Relaxed structures from a DFT study of Si on Al's site near the interface of amorphous Al2O3 on amorphous InGaZn4O7

They can include metastable forms and reference structures, such as a clean host or a free molecule. Learned potentials proposed many of the starting structures, and made any amorphous part.

A periodic cell (Al51Ga11In11O155SiZn44, charge +1), relaxed in HSE06:
273
Lattice="11 0 0 0 11 0 0 0 25.5228" pbc="T T T"
Al 3.631 1.346 0.007
Zn 3.553 4.367 0.027
Zn 0.574 1.344 0.172
O 5.5 3.85 0.157
O 8.585 7.764 0.178
Al 10.71 4.576 0.315
Zn 2.253 6.976 0.362
Zn 10.539 7.895 0.419
Zn 5.108 8.641 0.381
Ga 6.656 0.501 0.497
O 7.029 9.734 0.565
In 7.604 5.835 0.672
O 3.214 8.84 0.766
Zn 8.623 2.312 1.396
O 3.007 5.602 1.408
O 6.03 7.207 1.425
O 3.945 1.872 1.667
O 10.44 1.564 1.806
O 6.874 1.371 2.098
O 7.77 3.993 2.05
O 10.886 4.471 2.097
O 0.88 7.599 2.085
In 7.757 8.459 2.112
In 5.719 3.201 2.252
Zn 4.469 6.524 2.365
Zn 1.371 5.694 2.556
O 8.68 6.594 2.555
Zn 2.372 8.905 2.599
Zn 10.692 10.908 2.771
Ga 3.057 0.974 3.026
O 9.539 9.359 2.957
O 1.673 10.695 3.023
Zn 0.334 2.8 3.149
O 4.877 4.881 3.3
Zn 10.495 7.689 3.52
In 8.93 4.828 3.638
O 3.799 7.916 3.608
O 6.961 9.588 3.635
O 4.396 0.023 3.828
Zn 6.309 0.649 3.847
O 2.179 2.45 3.791
O 5.537 2.547 4.351
O 1.955 5.47 4.436
Zn 5.286 8.949 4.43
In 3.441 3.868 4.615
Ga 8.641 10.009 4.601
O 10.206 3.414 4.676
O 10.268 0.173 4.773
Zn 5.753 5.727 4.83
O 0.931 8.404 4.848
O 9.953 6.329 5.026
Zn 2.611 7.317 5.064
Zn 1.045 10.36 5.093
O 7.574 5.021 5.278
O 7.663 0.424 5.36
O 6.344 7.377 5.557
Zn 4.238 0.482 5.711
In 0.379 4.849 5.729
O 8.916 8.644 5.815
Zn 9.398 1.544 5.936
Ga 8.121 6.866 5.906
O 4.627 4.649 6.077
O 2.381 0.23 6.197
In 6.428 3.23 6.177
O 5.056 9.746 6.189
In 10.759 7.969 6.57
O 1.773 3.597 6.682
O 3.228 7.727 6.844
Zn 6.602 10.81 6.901
O 5.348 1.467 7.011
Zn 1.489 1.673 7.018
O 8.167 2.468 7.147
Zn 5.294 8.126 7.213
O 0.538 6.179 7.416
Zn 2.757 9.598 7.427
O 10.675 1.482 7.601
O 0.751 9.424 7.572
O 8.683 6.883 7.738
Zn 4.652 5.126 7.965
O 6.226 4.053 8.191
Zn 2.297 6.81 8.241
Ga 1.938 3.853 8.53
O 5.561 6.769 8.541
O 6.729 9.67 8.451
Zn 4.212 1.207 8.565
Zn 9.674 2.87 8.554
Zn 0.006 10.835 8.625
Zn 6.971 2.378 8.796
Zn 7.278 5.636 8.822
O 2.531 2.136 8.891
Zn 10.219 5.738 8.937
O 3.814 10.321 8.919
O 3.091 5.132 9.124
In 8.281 8.509 9.096
O 0.376 4.038 9.445
O 8.764 4.479 9.358
O 9.454 10.125 9.677
O 5.654 1.434 9.931
O 2.371 7.718 9.89
O 8.531 2.054 10.097
Zn 5.656 10.257 10.078
O 1.131 10.982 10.249
O 10.437 7.121 10.277
O 7.494 7.112 10.411
Zn 5.484 7.293 10.396
In 2.805 9.631 10.66
Ga 8.508 0.364 10.795
In 2.108 1.712 10.954
Ga 8.396 3.704 11.109
Ga 1.071 7.266 11.065
Zn 3.434 5.119 11.228
O 4.712 8.859 11.251
Zn 10.737 9.955 11.332
Ga 5.372 2.496 11.389
O 6.582 3.907 11.396
Zn 0.361 4.44 11.405
O 7.105 10.424 11.383
O 3.669 3.197 11.504
Zn 8.947 6.966 11.707
O 3.438 0.333 11.803
O 9.552 4.967 11.868
O 4.892 6.167 11.981
O 1.155 8.826 12.03
O 0.678 2.669 12.13
O 1.686 5.808 12.112
O 9.734 0.384 12.156
O 9.334 8.662 12.632
Zn 6.437 5.325 12.795
O 8.476 2.675 12.927
Ga 10.165 1.922 13.049
Zn 4.71 7.876 12.965
Zn 7.693 9.606 13.022
O 5.592 1.655 13.149
Al 4.053 0.602 13.391
Zn 10.954 8.601 13.638
O 7.947 6.272 13.652
Zn 9.598 5.303 13.821
O 2.931 7.689 13.99
Ga 7.104 2.442 14.123
Zn 1.51 2.792 14.12
Zn 4.294 3.272 14.091
Al 1.95 6.105 14.07
O 6.237 8.341 14.139
O 2.767 4.5 14.245
O 3.114 1.713 14.262
O 0.203 6.774 14.262
O 4.092 10.017 14.336
O 0.13 1.331 14.43
O 10.665 3.899 14.417
O 6.174 4.085 14.36
O 7.161 10.612 14.631
O 1.302 9.747 14.691
Si 2.784 9.062 14.882
Al 7.495 7.344 15.009
Al 5.723 9.766 15.294
Al 0.364 0.071 15.533
O 7.795 1.875 15.768
O 8.947 7.889 15.88
O 9.734 10.439 15.921
Al 8.117 0.163 15.97
O 1.766 5.963 15.982
Al 10.806 3.851 16.136
Al 5.893 4.768 16.083
O 4.318 5.694 16.139
Al 0.183 6.733 16.069
O 4.592 3.248 16.169
Al 2.929 4.444 16.155
O 1.513 3.254 16.284
O 6.766 6.378 16.262
O 3.055 8.813 16.428
O 5.316 0.16 16.556
O 10.096 5.475 16.632
O 6.245 8.861 16.723
O 0.948 0.53 17.035
O 7.41 4.165 16.977
O 0.343 8.244 17.011
Al 9.72 8.996 16.963
Al 4.851 1.785 17.123
O 9.87 2.92 17.23
Al 1.642 1.992 17.545
Al 7.994 2.55 17.499
Al 8.566 5.355 17.579
Al 3.624 6.239 17.676
O 7.747 10.921 17.705
Al 6.437 7.433 17.833
Al 1.928 8.712 17.784
O 3.308 1.531 17.963
O 3.047 4.608 18.008
Al 6.074 10.217 17.986
O 6.199 2.327 18.197
O 5.115 6.468 18.561
O 7.81 6.588 18.597
O 2.514 7.256 18.551
O 9.525 9.418 18.675
O 2.23 10.044 18.85
O 8.816 1.858 19.03
O 1.098 2.889 18.961
Al 10.21 3.05 19.098
O 9.177 4.547 19.113
O 6.002 8.789 19.098
Al 8.959 0.108 19.232
O 5.116 0.116 19.329
Al 3.355 0.334 19.267
Al 2.514 4.099 19.605
Al 5.795 3.055 19.73
O 1.153 5.315 20.033
O 3.999 3.059 20.147
O 6.51 4.635 20.11
O 0.767 8.398 20.109
Al 10.036 8.476 20.064
Al 8.218 5.605 20.179
Al 5.26 5.864 20.207
O 10.693 0.253 20.263
Al 2.052 6.972 20.304
Al 1.196 10.145 20.424
O 9.394 6.959 20.484
O 3.595 5.547 20.635
Al 5.076 8.6 20.588
O 7.787 10.782 20.55
O 2.474 0.406 20.798
Al 6.139 0.299 20.871
O 10.515 3.047 20.938
O 3.346 8.295 20.96
O 5.979 2.028 21.153
O 5.903 7.135 21.238
Al 0.527 4.416 21.396
O 9.542 9.167 21.633
Al 10.759 1.442 21.654
O 5.322 9.951 21.663
Al 4.364 2.582 21.867
O 2.145 3.793 21.972
O 8.368 5.554 22.038
O 1.846 6.638 22.115
Al 9.047 7.295 22.2
Al 8.445 10.478 22.222
O 0.974 10.053 22.351
O 9.253 1.128 22.512
Al 3.278 5.318 22.497
Al 2.373 0.306 22.58
Al 2.997 8.046 22.738
O 4.001 1.115 22.77
O 4.732 4.063 22.81
O 1.092 1.612 22.899
O 10.772 4.835 22.95
O 6.865 0.295 22.985
O 7.658 7.925 23.032
Al 5.997 7.207 23.122
O 4.228 6.8 23.154
O 10.458 7.492 23.275
O 7.561 3.372 23.402
Al 8.952 4.586 23.35
Al 10.648 9.299 23.372
Al 5.091 10.536 23.387
Al 7.913 1.65 23.537
O 3.279 9.825 23.47
Al 0.836 6.352 23.643
Al 1.648 3.257 23.721
O 9.001 9.943 23.884
Al 6.049 4.205 24.017
O 2.278 5.067 24.053
O 5.769 8.852 24.097
O 6.55 5.863 24.239
O 1.961 7.851 24.207
Al 7.733 8.895 24.558
O 3.021 2.723 24.71
Al 2.141 9.561 24.987
O 5.062 0.397 25.077
O 0.4 3.158 25.056
O 9.089 4.737 25.126
O 0.325 9.524 25.077
O 8.026 1.468 25.26
O 0.368 6.144 25.41
O 2.188 0.317 25.461

A periodic cell (Al51Ga11In11O155SiZn44, net moment 1 μB), relaxed in HSE06:
273
Lattice="11 0 0 0 11 0 0 0 25.5228" pbc="T T T"
Zn 3.544 4.363 0.031
O 5.487 3.84 0.145
Zn 0.568 1.344 0.178
O 8.581 7.759 0.172
Al 10.702 4.568 0.314
Zn 2.227 6.986 0.387
Zn 10.528 7.886 0.441
Zn 5.101 8.633 0.385
Ga 6.646 0.493 0.499
O 7.025 9.727 0.564
In 7.595 5.821 0.681
O 3.207 8.849 0.761
Zn 8.611 2.3 1.403
O 3 5.599 1.403
O 6.017 7.203 1.419
O 3.935 1.86 1.65
O 10.429 1.548 1.79
O 7.75 3.981 2.038
O 6.863 1.363 2.093
O 10.882 4.455 2.09
O 0.883 7.588 2.078
In 7.752 8.446 2.12
In 5.703 3.195 2.261
Zn 4.464 6.511 2.373
O 8.655 6.569 2.533
Zn 1.37 5.668 2.57
Zn 2.377 8.9 2.607
Zn 10.687 10.896 2.764
Ga 3.058 0.972 3.024
O 9.543 9.337 2.959
O 1.674 10.689 3.001
Zn 0.323 2.783 3.154
O 4.861 4.87 3.308
Zn 10.513 7.683 3.532
In 8.915 4.81 3.635
O 3.8 7.913 3.608
O 6.97 9.588 3.638
O 4.399 0.013 3.816
O 2.17 2.438 3.788
Zn 6.319 0.648 3.852
O 5.537 2.532 4.357
O 1.943 5.469 4.447
Zn 5.284 8.957 4.425
Ga 8.652 10.007 4.613
O 10.184 3.383 4.68
In 3.421 3.859 4.654
O 10.276 0.167 4.763
Zn 5.753 5.726 4.827
O 0.945 8.414 4.847
O 9.939 6.339 5.012
Zn 2.614 7.303 5.07
Zn 1.064 10.374 5.069
O 7.569 5.011 5.279
O 7.676 0.431 5.356
O 6.355 7.38 5.545
Zn 4.253 0.5 5.699
In 0.36 4.838 5.742
Zn 9.412 1.582 5.902
Ga 8.133 6.863 5.899
O 8.919 8.66 5.853
O 4.644 4.653 6.088
O 2.394 0.229 6.189
In 6.436 3.235 6.179
O 5.064 9.754 6.19
In 10.78 7.988 6.574
O 1.81 3.599 6.676
O 3.242 7.726 6.846
Zn 6.615 10.819 6.898
O 5.359 1.471 7.017
Zn 1.498 1.68 6.999
O 8.172 2.462 7.155
Zn 5.294 8.112 7.188
O 0.546 6.191 7.421
Zn 2.782 9.605 7.414
O 10.688 1.484 7.592
O 0.784 9.414 7.608
O 8.669 6.856 7.738
Zn 4.66 5.128 7.972
O 6.231 4.049 8.212
Zn 2.302 6.817 8.246
Zn 9.679 2.876 8.537
Ga 1.95 3.855 8.528
O 5.568 6.777 8.541
O 6.742 9.703 8.464
Zn 4.218 1.211 8.561
Zn 0.016 10.843 8.615
Zn 6.977 2.365 8.791
Zn 7.287 5.632 8.814
O 2.545 2.142 8.908
Zn 10.23 5.736 8.924
O 3.824 10.325 8.925
O 3.102 5.13 9.142
In 8.28 8.504 9.057
O 8.775 4.478 9.369
O 0.391 4.036 9.453
O 9.46 10.114 9.673
O 5.655 1.437 9.938
O 2.402 7.704 9.91
O 8.546 2.048 10.103
Zn 5.661 10.262 10.08
O 10.459 7.105 10.286
O 1.133 10.984 10.255
O 7.502 7.125 10.41
Zn 5.492 7.303 10.393
In 2.809 9.634 10.654
Ga 8.509 0.35 10.78
In 2.113 1.717 10.955
Ga 8.409 3.701 11.105
Ga 1.09 7.255 11.072
Zn 3.444 5.123 11.218
O 4.717 8.864 11.258
Zn 10.74 9.929 11.303
Ga 5.382 2.495 11.394
O 6.598 3.897 11.417
Zn 0.365 4.441 11.403
O 7.097 10.446 11.402
O 3.684 3.203 11.553
Zn 8.96 6.965 11.687
O 3.435 0.334 11.812
O 9.556 4.965 11.879
O 4.9 6.169 11.983
O 1.158 8.822 12.031
O 0.672 2.661 12.136
O 1.694 5.804 12.134
O 9.729 0.345 12.156
O 9.33 8.645 12.645
Zn 6.447 5.329 12.793
O 8.495 2.672 12.946
Ga 10.167 1.881 13.023
Zn 4.709 7.876 12.961
Zn 7.699 9.607 13.019
O 5.593 1.654 13.164
Al 4.046 0.609 13.398
Zn 10.958 8.607 13.632
O 7.947 6.265 13.669
Zn 9.598 5.305 13.824
O 2.933 7.694 13.999
Ga 7.108 2.443 14.123
Zn 1.498 2.809 14.119
Zn 4.288 3.279 14.055
Al 1.952 6.106 14.078
O 6.231 8.339 14.145
O 3.101 1.719 14.265
O 2.773 4.506 14.26
O 0.219 6.795 14.287
O 4.09 10.025 14.343
O 0.105 1.356 14.449
O 10.722 3.963 14.44
O 6.175 4.083 14.362
O 7.165 10.605 14.638
O 1.304 9.764 14.688
Si 2.782 9.071 14.883
Al 7.489 7.346 15.012
Al 5.72 9.766 15.293
Al 0.363 0.083 15.533
O 7.794 1.873 15.775
O 8.92 7.908 15.896
O 9.737 10.447 15.927
Al 8.117 0.162 15.973
O 1.786 5.967 16.008
Al 5.895 4.768 16.078
O 4.325 5.692 16.144
Al 0.206 6.737 16.085
O 4.589 3.246 16.166
Al 10.827 3.876 16.155
Al 2.948 4.429 16.16
O 1.523 3.255 16.299
O 6.766 6.379 16.27
O 3.046 8.822 16.431
O 5.317 0.165 16.558
O 10.106 5.496 16.66
O 6.212 8.859 16.729
O 0.952 0.532 17.037
O 7.414 4.17 16.973
O 0.341 8.254 17.015
Al 9.717 9.003 16.965
Al 4.851 1.787 17.12
O 9.875 2.937 17.229
Al 7.998 2.558 17.494
Al 1.645 1.991 17.552
Al 8.562 5.365 17.58
Al 3.607 6.242 17.667
O 7.744 10.905 17.705
Al 6.427 7.435 17.833
Al 1.925 8.722 17.787
O 3.311 1.53 17.968
O 3.055 4.605 18.018
Al 6.067 10.216 17.988
O 6.2 2.329 18.195
O 2.502 7.26 18.549
O 5.097 6.483 18.562
O 7.797 6.588 18.604
O 9.527 9.418 18.678
O 2.229 10.049 18.857
O 8.819 1.853 19.016
O 1.097 2.888 18.968
Al 10.207 3.053 19.096
O 9.164 4.544 19.115
O 6.009 8.792 19.105
Al 8.956 0.104 19.23
O 5.115 0.117 19.335
Al 3.356 0.337 19.276
Al 2.514 4.101 19.616
Al 5.789 3.051 19.729
O 1.144 5.319 20.026
O 3.996 3.049 20.148
O 6.499 4.633 20.104
O 0.765 8.402 20.112
Al 10.034 8.473 20.065
Al 8.208 5.605 20.18
Al 5.25 5.862 20.201
O 10.691 0.255 20.263
Al 2.046 6.973 20.302
Al 1.192 10.148 20.431
O 9.393 6.955 20.481
O 7.787 10.783 20.548
O 3.587 5.54 20.63
Al 5.075 8.594 20.587
O 2.473 0.403 20.806
Al 6.141 0.296 20.882
O 10.504 3.049 20.933
O 3.345 8.288 20.956
O 5.98 2.027 21.152
O 5.901 7.128 21.234
Al 0.516 4.421 21.39
O 9.536 9.165 21.629
Al 10.753 1.446 21.652
O 5.32 9.942 21.662
Al 4.366 2.575 21.868
O 2.136 3.795 21.956
O 8.359 5.554 22.034
O 1.842 6.637 22.111
Al 9.044 7.293 22.198
Al 8.444 10.476 22.221
O 0.965 10.055 22.356
O 9.248 1.127 22.511
Al 3.272 5.313 22.494
Al 2.366 0.305 22.592
Al 2.995 8.039 22.737
O 4.001 1.109 22.767
O 4.727 4.06 22.8
O 1.088 1.618 22.886
O 10.761 4.838 22.94
O 6.861 0.292 22.97
O 7.654 7.926 23.027
O 4.226 6.792 23.146
Al 5.995 7.201 23.122
Al 8.942 4.585 23.349
O 10.457 7.49 23.266
O 7.553 3.369 23.392
Al 10.643 9.293 23.381
Al 5.086 10.521 23.387
Al 7.905 1.648 23.535
O 3.277 9.812 23.459
Al 0.834 6.349 23.645
Al 1.642 3.258 23.714
O 8.996 9.94 23.882
Al 6.041 4.202 24.015
O 2.268 5.06 24.041
O 5.763 8.844 24.095
O 6.549 5.857 24.23
O 1.962 7.841 24.207
Al 7.73 8.889 24.561
O 3.021 2.723 24.692
O 0.396 3.156 25.044
Al 2.135 9.554 24.982
O 5.056 0.387 25.066
O 9.083 4.731 25.118
O 0.321 9.509 25.079
O 8.011 1.462 25.254
O 2.179 0.32 25.406
O 0.358 6.137 25.403
Al 3.627 1.344 25.513
